cubic GaSb [F-43m], PKA on the Sb sublattice, bonded to 4 Ga, 144-atom cell at 0 K, kicked along [-0.08 -1 -0.75], 33° from pointing at a bonded neighbour, on a line that passes 0.7 Å from the Sb atom 4.3 Å ahead, one trajectory after a recoil of 17.2 eV
functional: HSE06 on r²SCAN geometries
remark: not checked against measurements
excess potential energy ΔE_pot over the pristine lattice at the trajectory's highest-energy snapshot: 14.25 eV

WS2, PKA on the W sublattice, 2H polytype, bonded to 6 S, 150-atom cell at 0 K, at r2SCAN+rVV10's lattice, kicked about 3° off [-1010], 38° from pointing at a bonded neighbour, on a line that passes 1.5 Å from the S atom 1.9 Å ahead, one trajectory after a recoil of 32.6 eV
functional: r²SCAN molecular dynamics
remark: may be off, as a trajectory didn't conserve energy well
potential energy increase ΔU with respect to the ideal lattice after 8.88 fs: 3.71 eV
potential energy increase ΔU with respect to the ideal lattice after 13.05 fs: 6.98 eV
potential energy increase ΔU with respect to the ideal lattice after 20.08 fs: 10.00 eV
potential energy increase ΔU with respect to the ideal lattice after 29.52 fs: 14.42 eV
potential energy increase ΔU with respect to the ideal lattice after 41.28 fs: 19.94 eV
potential energy increase ΔU with respect to the ideal lattice after 66.12 fs: 23.06 eV

WSe2, PKA on the Se sublattice, 2H polytype, bonded to 3 W, 150-atom cell at 0 K, at r2SCAN+rVV10's lattice, kicked along [-0.18 -0.82 1 0.12], 50° from pointing at a bonded neighbour, on a line that passes 0.8 Å from the W atom 4.1 Å ahead, one trajectory after a recoil of 51.4 eV
functional: DFT-r2SCAN
remark: not checked against measurements
excess potential energy ΔE_pot over the pristine lattice at the trajectory's highest-energy snapshot: 38.80 eV

Sb2Te3, PKA on the Sb sublattice, tetradymite structure, bonded to 6 Te, 140-atom cell at 0 K, at r2SCAN+rVV10's lattice, kicked along [-0.38 -0.62 1 0.15], 31° from pointing at a bonded neighbour, on a line that passes 1.5 Å from the Te atom 2.6 Å ahead, one trajectory after a recoil of 7.57 eV
functional: r²SCAN molecular dynamics
potential energy increase ΔU with respect to the ideal lattice after 866.24 fs: 2.65 eV
potential energy increase ΔU with respect to the ideal lattice after 1293.74 fs: 2.46 eV

InGaAs2, PKA on the As sublattice, CuAu-ordered zinc blende structure, bonded to 2 Ga and 2 In, 144-atom cell at 0 K, kicked along [1 -0.47 -0.69], 56° from pointing at a bonded neighbour, on a line that passes 1.2 Å from the In atom 4.8 Å ahead, one trajectory after a recoil of 13.1 eV
functional: DFT-r2SCAN
remark: not checked against measurements
excess potential energy ΔE_pot over the pristine lattice at the trajectory's highest-energy snapshot: 10.15 eV

HfO2, PKA on the O sublattice, monoclinic baddeleyite structure, axes a < b < c, β = 99°, bonded to 4 Hf, 192-atom cell at 0 K, kicked along [-0.2 -0.29 -1], 33° from pointing at a bonded neighbour, on a line that passes 0.9 Å from the O atom 2.5 Å ahead, one trajectory after a recoil of 42.8 eV
functional: DFT-r2SCAN
remark: not checked against measurements
excess potential energy ΔE_pot over the pristine lattice at the trajectory's highest-energy snapshot: 30.14 eV

cubic InP [F-43m], PKA on the P sublattice, bonded to 4 In, 144-atom cell at 0 K, kicked along [-0.08 -1 -0.75], 33° from pointing at a bonded neighbour, on a line that passes 0.7 Å from the P atom 4.1 Å ahead, one trajectory after a recoil of 15.7 eV
functional: r²SCAN molecular dynamics
potential energy increase ΔU with respect to the ideal lattice after 39.76 fs: 7.24 eV
potential energy increase ΔU with respect to the ideal lattice after 57.42 fs: 9.72 eV
potential energy increase ΔU with respect to the ideal lattice after 87.62 fs: 8.53 eV
potential energy increase ΔU with respect to the ideal lattice after 131.04 fs: 11.21 eV
potential energy increase ΔU with respect to the ideal lattice after 193.65 fs: 12.15 eV
potential energy increase ΔU with respect to the ideal lattice after 292.79 fs: 10.65 eV

BN, recoiling N atom, hexagonal BN structure, bonded to 3 B, 192-atom cell at 0 K, at r2SCAN+rVV10's lattice, kicked along [-0.1 -0.52 0.62 1], 77° from pointing at a bonded neighbour, on a line that passes 1.2 Å from the B atom 3.0 Å ahead, one trajectory after a recoil of 24.8 eV
functional: r²SCAN molecular dynamics
potential energy increase ΔU with respect to the ideal lattice after 25.64 fs: 16.70 eV
potential energy increase ΔU with respect to the ideal lattice after 38.74 fs: 16.23 eV
potential energy increase ΔU with respect to the ideal lattice after 58.81 fs: 18.45 eV
potential energy increase ΔU with respect to the ideal lattice after 88.11 fs: 17.00 eV
potential energy increase ΔU with respect to the ideal lattice after 130.6 fs: 15.59 eV